Compound  Symmetry  System  Method  Remark  E_surf [J m-2]
Au3Ag2Zn2  C2/m  (001) surface, 18.9 Å film  optB88-vdW  doubtful: it includes the strain energy of another functional's geometry  1.61